## trigonal Fe2CoIr6 [P-31m], +1.5% biaxial strain parallel to (0001)
PBEsol results
strain normal to the (0001) plane: -0.744 %

## tetragonal SrScSb [I4/mmm]
PBEsol results
lowest optical phonon at the zone centre (negative if imaginary): 73.08 cm⁻¹

## tetragonal Pd2AgZn [P4/mmm]
MACE-MPA-0 (machine-learned potential) results
volume: 15.6 Å³/atom

## hexagonal LiIBr2 [P6_3/mmc], +1% strain applied along the [1-100] axis
HSE06 results
calculated band gap: 1.77 eV

## cubic NaCuS [F-43m]
PBEsol+D3(BJ) results
energy of formation: -0.48 eV/atom

## orthorhombic LaAu2Pt3 [Cmmm]
r2SCAN results
density of states within about 0.2 eV of the Fermi level: 0.494 states/eV per atom
Drude plasma energy (mean over directions): 4.577 eV
resistivity times mean free path, ρλ (mean over directions): 14.30 10⁻¹⁶ Ω m²

## orthorhombic ordered Mg0.4Cd0.6S0.8Se0.2 [Imm2], +1.5% equibiaxial strain in (001), other strain components zero
BLYP results
energy relative to the unstrained cell: 3.552 meV/atom
mean in-plane stress, positive in tension: 1.416 GPa

## tetragonal Ba2SeH2 [I4/mmm]
HSE06 results
mean electron mass: 0.46 m_e

## trigonal ZrPt2S3Se3 [P3m1]
HSE06+D3(BJ) results
calculated band gap: 0.29 eV

## tetragonal TiAlSe [P4/nmm]
r2SCAN results
lowest optical phonon at the zone centre (negative if imaginary): 112.4 cm⁻¹

## orthorhombic Fr2Cs2CuBr3 [Cmmm]
r2SCAN results
density: 4.163 g/cm³
mean distance to the nearest neighbour: 3.684 Å
lattice constant a: 10.46 Å
lattice constant b: 14.85 Å
lattice constant c: 5.211 Å
mean distance from Fr to its 6 nearest neighbours: 3.699 Å

## orthorhombic MgNiTh2N4 [Pmm2], applied [001]–[100] shear of +1.5%
PBEsol results
lowest optical phonon at the zone centre (negative if imaginary): 72.53 cm⁻¹

## monoclinic Nb10SnPb [C2/m]
PET-OMat-S (machine-learned potential) results
transverse speed of sound in a polycrystal: 2.464 km/s
elastic Debye temperature: 308.9 K

## monoclinic TeSe2 [C2], -1.6% strain applied along the [010] axis
LDA (VWN) results
calculated smallest direct gap: 0.957 eV

## orthorhombic In5AlN6 [Pmm2]
r2SCAN results
volume: 14.6 Å³/atom

## CsRbSnBrCl3I2 [C2]
vdW-DF-C09 results
energy of formation: -1.70 eV/atom

## orthorhombic BaMg2SeS2 [Immm], +3% strain applied along the [001] axis
PET-OMat-S+D3(BJ) (machine-learned potential) results
volume: 24.0 Å³/atom

## hexagonal silicon carbide (SiC) [P-6m2], -1% strain applied along the [11-20] axis
r2SCAN+rVV10 results
lowest optical phonon at the zone centre (negative if imaginary): 60.92 cm⁻¹
mean lattice thermal conductivity at 300 K: 70.89 W/(m K)
lattice thermal conductivity across the c axis at 300 K: 104.1 W/(m K)
lattice thermal conductivity along the c axis at 300 K: 4.419 W/(m K)
mean lattice thermal conductivity at 300 K with a single isotope of each element: 72.28 W/(m K)
expt.: SiC (6H, P63mc): thermal conductivity 4.9 W/(cm K) (single crystal, in the basal plane, 300 K, n-type, N impurity 1e17 per cm3, longitudinal heat flow); unstrained SiC (4H, P63mc): thermal conductivity 4.9 W/(cm K) (300 K), thermal conductivity 345 W/(m K) (single crystal, along c, 300 K, semi-insulating)

## Sc2CF2 [R-3m], +2.25% biaxial strain in the (0001) plane
HISS results
calculated band gap: 2.42 eV

## monoclinic Mg3TaNb2N6 [C2/m]
HSE06 results
calculated band gap: 0.00 eV

## monoclinic K2ZnCdSTe2 [Cm]
GW (G₀W₀@r2SCAN) results
calculated band gap: 2.95 eV

## monoclinic Na2LaBiS4 [P2/m], +1% strain applied along the [100] axis
DD-r2SCANH results
calculated smallest direct gap: 3.313 eV

## Na2AcYS4 [P2/m], at 1.5 GPa
HSE06 results
remark: without LO-TO splitting
top optical phonon: 283 cm-1

## Sr4SSe3 [P4/mmm]
LDA results
calculated band gap: 1.94 eV